Simulation summary

- bixbyite In2O3 (space group Ia-3), Tc on In's site, charge +1, spin 3/2, on the In site with 6 O at a mean 2.18 Å, about S6 symmetry, nucleus: In with 6 O at 2.12 to 2.22 Å, 3.84 Å from the atom with the most spin, mean of 6 alike: PBEsol on HSE06 geometries ¹¹⁵In nuclear quadrupole coupling constant -118 MHz, Voronoi spin population of the atom 0.003 electrons